DFT results

According to r²SCAN+rVV10//rev-vdW-DF2, SiH-covered Mo(110) (cell cross-section 1.12 nm^2) has a mean formation energy per adsorbate (0.9 per nm², against SiH4(g) and H2(g)) of -1.63 eV, a mean formation energy per adsorbate (2.7 per nm², against SiH4(g) and H2(g)) of -1.68 eV, a mean formation energy per adsorbate (5.3 per nm², against SiH4(g) and H2(g)) of -1.70 eV, a mean formation energy per adsorbate (8.0 per nm², against SiH4(g) and H2(g)) of -1.68 eV, a mean formation energy per adsorbate (10.7 per nm², against SiH4(g) and H2(g)) of -1.57 eV and a mean formation energy per adsorbate (12.5 per nm², against SiH4(g) and H2(g)) of -1.38 eV. According to RPBE//rev-vdW-DF2, an adlayer of atomic H on Ru(10-11) (0.93 nm² cell) has a mean formation energy per adsorbate (1.1 per nm², against H2(g)) of -0.53 eV, a mean formation energy per adsorbate (4.3 per nm², against H2(g)) of -0.52 eV, a mean formation energy per adsorbate (7.6 per nm², against H2(g)) of -0.48 eV, a mean formation energy per adsorbate (9.7 per nm², against H2(g)) of -0.47 eV, a mean formation energy per adsorbate (11.9 per nm², against H2(g)) of -0.45 eV and a mean formation energy per adsorbate (15.1 per nm², against H2(g)) of -0.42 eV. At the r²SCAN+rVV10//rev-vdW-DF2 level, an adlayer of CH3O on N-terminated ε-TaN(10-11) (1.12 nm² cell) (remark: not checked against measurements) shows a mean formation energy per adsorbate (0.9 per nm², against CH4(g), H2O(g) and H2(g)) of -1.23 eV, a mean formation energy per adsorbate (1.8 per nm², against CH4(g), H2O(g) and H2(g)) of -1.22 eV, a mean formation energy per adsorbate (3.6 per nm², against CH4(g), H2O(g) and H2(g)) of -1.20 eV, a mean formation energy per adsorbate (5.4 per nm², against CH4(g), H2O(g) and H2(g)) of -1.04 eV, a mean formation energy per adsorbate (6.3 per nm², against CH4(g), H2O(g) and H2(g)) of -0.95 eV and a mean formation energy per adsorbate (7.1 per nm², against CH4(g), H2O(g) and H2(g)) of -0.86 eV. According to rev-vdW-DF2, an adlayer of SiH3 on Si-terminated NiSi2(111) (1.15 nm² cell) (remark: not checked against measurements) has a mean formation energy per adsorbate (0.9 per nm², against SiH4(g) and H2(g)) of -0.65 eV, a mean formation energy per adsorbate (2.6 per nm², against SiH4(g) and H2(g)) of -0.61 eV, a mean formation energy per adsorbate (4.3 per nm², against SiH4(g) and H2(g)) of -0.58 eV, a mean formation energy per adsorbate (5.2 per nm², against SiH4(g) and H2(g)) of -0.52 eV, a mean formation energy per adsorbate (6.1 per nm², against SiH4(g) and H2(g)) of -0.48 eV and a mean formation energy per adsorbate (6.9 per nm², against SiH4(g) and H2(g)) of -0.39 eV. At the r²SCAN+rVV10//rev-vdW-DF2 level, an adlayer of Cp on Ir(111) (cell cross-section 1.61 nm^2) (remark: not checked against measurements; at best metastable in rev-vdW-DF2; a forced packing, past saturation) shows a mean formation energy per adsorbate (5.0 per nm², against CH4(g) and H2(g)) of 6.37 eV. At the rev-vdW-DF2 level, Al3Sc(111) slab with Al/Sc termination and an Al(CH3) adsorbate layer (cell cross-section 1.16 nm^2) (remark: not checked against measurements) shows a mean formation energy per adsorbate (0.9 per nm², against Al(s), CH4(g) and H2(g)) of 0.07 eV, a mean formation energy per adsorbate (3.4 per nm², against Al(s), CH4(g) and H2(g)) of 0.06 eV, a mean formation energy per adsorbate (5.2 per nm², against Al(s), CH4(g) and H2(g)) of 0.09 eV, a mean formation energy per adsorbate (6.9 per nm², against Al(s), CH4(g) and H2(g)) of 0.09 eV, a mean formation energy per adsorbate (8.6 per nm², against Al(s), CH4(g) and H2(g)) of 0.22 eV and a mean formation energy per adsorbate (10.3 per nm², against Al(s), CH4(g) and H2(g)) of 0.36 eV. According to optB88-vdW//rev-vdW-DF2, an adlayer of atomic I on Si-terminated tetragonal MoSi2(112) (1.24 nm² cell) (remark: not checked against measurements) has a mean formation energy per adsorbate (0.8 per nm², against I2(g)) of -1.63 eV, a mean formation energy per adsorbate (1.6 per nm², against I2(g)) of -1.61 eV, a mean formation energy per adsorbate (3.2 per nm², against I2(g)) of -1.56 eV and a mean formation energy per adsorbate (4.8 per nm², against I2(g)) of -1.51 eV. According to optB88-vdW//rev-vdW-DF2, an adlayer of atomic C on Si-terminated PtSi(011) (axes b < a < c) (1.58 nm² cell) (remark: not checked against measurements) has a mean formation energy per adsorbate (0.6 per nm², against CH4(g) and H2(g)) of 3.41 eV, a mean formation energy per adsorbate (2.5 per nm², against CH4(g) and H2(g)) of 3.12 eV and a mean formation energy per adsorbate (5.1 per nm², against CH4(g) and H2(g)) of 3.10 eV. At the RPBE//rev-vdW-DF2 level, F-adsorbed γ-TiAl(110), Al-terminated (cell cross-section 1.37 nm^2) (remark: not checked against measurements; the surface itself rearranges; at best metastable in rev-vdW-DF2; lies above a mixture of thinner and denser layers in rev-vdW-DF2; may be far too high, as forms that rebuild the surface were set aside) shows a mean formation energy per adsorbate (21.2 per nm², against F2(g)) of -4.00 eV. According to optB88-vdW//rev-vdW-DF2, an adlayer of atomic Si on Si-terminated C49-TiSi2(021) (axes a < c < b) (cell cross-section 1.36 nm^2) (remark: not checked against measurements) has a mean formation energy per adsorbate (0.7 per nm², against SiH4(g) and H2(g)) of -0.13 eV, a mean formation energy per adsorbate (3.7 per nm², against SiH4(g) and H2(g)) of -0.38 eV, a mean formation energy per adsorbate (13.3 per nm², against SiH4(g) and H2(g)) of -0.09 eV and a mean formation energy per adsorbate (15.5 per nm², against SiH4(g) and H2(g)) of -0.03 eV. At the rev-vdW-DF2 level, a C2H5C5H4 overlayer on Al–Co-terminated CoAl(110) (cell cross-section 1.6 nm^2) (remark: not checked against measurements; lies above a mixture of thinner and denser layers in rev-vdW-DF2) shows a mean formation energy per adsorbate (3.1 per nm², against CH4(g) and H2(g)) of 5.99 eV. According to rev-vdW-DF2, CN-covered Cu(111) (cell cross-section 0.9 nm^2) (remark: the surface itself rearranges; at best metastable in rev-vdW-DF2) has a mean formation energy per adsorbate (6.7 per nm², against CH4(g), NH3(g) and H2(g)) of 2.89 eV. At the RPBE//rev-vdW-DF2 level, an adlayer of OH on Si-terminated ZrSi2(021) (axes c < a < b) (0.92 nm² cell) (remark: not checked against measurements; the surface itself rearranges; lies above a mixture of thinner and denser layers in rev-vdW-DF2) shows a mean formation energy per adsorbate (10.9 per nm², against H2O(g) and H2(g)) of -0.75 eV. At the r²SCAN+rVV10//rev-vdW-DF2 level, atomic hydrogen adsorbed as a layer on Al-terminated Al3Ta(110) (cell cross-section 1.4 nm^2) (remark: not checked against measurements; lies above a mixture of thinner and denser layers in rev-vdW-DF2) shows a mean formation energy per adsorbate (4.3 per nm², against H2(g)) of -0.15 eV. At the r²SCAN+rVV10//rev-vdW-DF2 level, C adatoms on the Si-terminated (011) surface of IrSi (axes b < a < c) (cell cross-section 1.57 nm^2) (remark: not checked against measurements; the surface itself rearranges) shows a mean formation energy per adsorbate (5.1 per nm², against CH4(g) and H2(g)) of 2.94 eV. At the r²SCAN+rVV10//rev-vdW-DF2 level, B adatom overlayer on Ni(111) (cell cross-section 0.85 nm^2) (remark: not checked against measurements; the surface itself rearranges; at best metastable in rev-vdW-DF2; may be far too high, as forms that rebuild the surface were set aside; the thin slab's top layer has slid) shows a mean formation energy per adsorbate (11.8 per nm², against BH3(g) and H2(g)) of -1.23 eV and a mean formation energy per adsorbate (14.2 per nm², against BH3(g) and H2(g)) of -1.18 eV. According to RPBE//rev-vdW-DF2, an adlayer of atomic O on Sc/Si-terminated ScSi(010) (axes c < a < b) (1.16 nm² cell) (remark: not checked against measurements; the surface itself rearranges; the program warned about an electronic state; may be far too high, as forms that rebuild the surface were set aside) has a mean formation energy per adsorbate (15.5 per nm², against O2(g)) of -3.67 eV. According to RPBE//rev-vdW-DF2, SiF/Mo5Si3(110) adlayer system with Si termination (cell cross-section 1.01 nm^2) (remark: not checked against measurements) has a mean formation energy per adsorbate (1.0 per nm², against HF(g), SiH4(g) and H2(g)) of -1.20 eV, a mean formation energy per adsorbate (4.0 per nm², against HF(g), SiH4(g) and H2(g)) of -1.14 eV, a mean formation energy per adsorbate (8.0 per nm², against HF(g), SiH4(g) and H2(g)) of -1.03 eV, a mean formation energy per adsorbate (9.9 per nm², against HF(g), SiH4(g) and H2(g)) of -0.90 eV and a mean formation energy per adsorbate (11.9 per nm², against HF(g), SiH4(g) and H2(g)) of -0.66 eV. According to r²SCAN+rVV10//rev-vdW-DF2, an adlayer of CoCp on Si-terminated CoSi2(111) (1.12 nm² cell) (remark: not checked against measurements) has a mean formation energy per adsorbate (0.9 per nm², against Co(s), CH4(g) and H2(g)) of 4.70 eV, a mean formation energy per adsorbate (1.8 per nm², against Co(s), CH4(g) and H2(g)) of 4.87 eV, a mean formation energy per adsorbate (2.7 per nm², against Co(s), CH4(g) and H2(g)) of 5.01 eV and a mean formation energy per adsorbate (3.6 per nm², against Co(s), CH4(g) and H2(g)) of 5.80 eV. At the RPBE//rev-vdW-DF2 level, NiSi(111) slab with Ni/Si termination and a SiF adsorbate layer (cell cross-section 1.16 nm^2) (remark: not checked against measurements; lies above a mixture of thinner and denser layers in rev-vdW-DF2) shows a mean formation energy per adsorbate (5.2 per nm², against HF(g), SiH4(g) and H2(g)) of -1.16 eV. According to rev-vdW-DF2, an adlayer of atomic F on Si-terminated Mo3Si(110) (1.35 nm² cell) (remark: not checked against measurements; the surface itself rearranges) has a mean formation energy per adsorbate (8.9 per nm², against F2(g)) of -3.72 eV, a mean formation energy per adsorbate (11.8 per nm², against F2(g)) of -3.67 eV and a mean formation energy per adsorbate (14.8 per nm², against F2(g)) of -3.62 eV. At the r²SCAN+rVV10//rev-vdW-DF2 level, atomic Al overlayer on IrAl(110) with both Al and Ir exposed (cell cross-section 1.02 nm^2) (remark: not checked against measurements; lies above a mixture of thinner and denser layers in rev-vdW-DF2) shows a mean formation energy per adsorbate (5.9 per nm², against Al(s)) of -0.61 eV and a mean formation energy per adsorbate (7.8 per nm², against Al(s)) of -0.55 eV. According to RPBE//rev-vdW-DF2, F adatom overlayer on Rh(111) (cell cross-section 1.01 nm^2) has a mean formation energy per adsorbate (1.0 per nm², against F2(g)) of -2.24 eV, a mean formation energy per adsorbate (4.0 per nm², against F2(g)) of -2.24 eV, a mean formation energy per adsorbate (6.0 per nm², against F2(g)) of -2.20 eV, a mean formation energy per adsorbate (7.9 per nm², against F2(g)) of -2.16 eV, a mean formation energy per adsorbate (9.9 per nm², against F2(g)) of -2.04 eV and a mean formation energy per adsorbate (11.9 per nm², against F2(g)) of -1.95 eV. At the RPBE//rev-vdW-DF2 level, an adlayer of CHC on Al/Rh-terminated RhAl(110) (1.01 nm² cell) (remark: not checked against measurements; the surface itself rearranges; at best metastable in rev-vdW-DF2) shows a mean formation energy per adsorbate (10.9 per nm², against CH4(g) and H2(g)) of 4.97 eV. According to r²SCAN+rVV10//rev-vdW-DF2, N(CH3)2/NbSi2(10-12) adlayer system with Si termination (cell cross-section 1.53 nm^2) (remark: not checked against measurements; the surface itself rearranges; a forced packing, past saturation; may be far too high, as forms that rebuild the surface were set aside) has a mean formation energy per adsorbate (7.8 per nm², against CH4(g), NH3(g) and H2(g)) of 2.91 eV. According to rev-vdW-DF2, CH2CHCH2 on Ni-terminated delta-Ni2Si(100), cell setting b < a < c (cell cross-section 1.05 nm^2) (remark: not checked against measurements) has a mean formation energy per adsorbate (6.7 per nm², against CH4(g) and H2(g)) of 3.02 eV. According to rev-vdW-DF2, I-covered HfN(100) surface with Hf/N termination (atomic I adlayer) (cell cross-section 1.03 nm^2) (remark: not checked against measurements; lies above a mixture of thinner and denser layers in rev-vdW-DF2; the program warned about an electronic state) has a mean formation energy per adsorbate (6.8 per nm², against I2(g)) of -2.08 eV. According to optB88-vdW//rev-vdW-DF2, an adsorption layer of SiH on the (210) facet of HfSi (silicon termination, cell edges b < c < a) (cell cross-section 1.07 nm^2) (remark: not checked against measurements; lies above a mixture of thinner and denser layers in rev-vdW-DF2) has a mean formation energy per adsorbate (5.6 per nm², against SiH4(g) and H2(g)) of -0.32 eV. At the RPBE//rev-vdW-DF2 level, an adlayer of N(CH3)2 on Al-terminated θ-CuAl2(001) (1.46 nm² cell) (remark: not checked against measurements; the surface itself rearranges) shows a mean formation energy per adsorbate (4.8 per nm², against CH4(g), NH3(g) and H2(g)) of 2.26 eV and a mean formation energy per adsorbate (5.5 per nm², against CH4(g), NH3(g) and H2(g)) of 2.46 eV. According to r²SCAN+rVV10//rev-vdW-DF2, an adlayer of SiF on Si-terminated TaSi2(10-12) (1.53 nm² cell) (remark: not checked against measurements; the surface itself rearranges; lies above a mixture of thinner and denser layers in rev-vdW-DF2) has a mean formation energy per adsorbate (5.9 per nm², against HF(g), SiH4(g) and H2(g)) of -1.68 eV. According to RPBE//rev-vdW-DF2, an adsorption layer of SiH on the (210) facet of TiSi (silicon termination, cell edges b < c < a) (cell cross-section 0.97 nm^2) (remark: not checked against measurements) has a mean formation energy per adsorbate (1.0 per nm², against SiH4(g) and H2(g)) of 0.24 eV, a mean formation energy per adsorbate (4.1 per nm², against SiH4(g) and H2(g)) of -0.16 eV, a mean formation energy per adsorbate (6.2 per nm², against SiH4(g) and H2(g)) of -0.13 eV, a mean formation energy per adsorbate (8.2 per nm², against SiH4(g) and H2(g)) of -0.10 eV, a mean formation energy per adsorbate (10.3 per nm², against SiH4(g) and H2(g)) of -0.06 eV and a mean formation energy per adsorbate (12.3 per nm², against SiH4(g) and H2(g)) of 0.00 eV. According to optB88-vdW//rev-vdW-DF2, an adlayer of TiCp on Al-terminated Al3Ti(110) (cell cross-section 1.87 nm^2) (remark: not checked against measurements; at best metastable in rev-vdW-DF2; a forced packing, past saturation) has a mean formation energy per adsorbate (4.8 per nm², against Ti(s), CH4(g) and H2(g)) of 4.99 eV.